Task: estimate the HSE06 result for the point defect H_i in hexagonal dirubidium disulfide (Rb2S2) in P-62m, hexagonal (remark: further charges may be stable).
Answer: (-/+) charge transition level above the VBM 0.99 eV and (-/+) charge transition level below the CBM 1.69 eV

Q: What does HSE06 give for the point defect Fe_Ga in tetragonal ordered GaSb0.5P0.5 in I-42d, tetragonal?
A: The (-/0) charge transition level above the VBM is 0.36 eV and the (-/0) charge transition level below the CBM is 1.24 eV.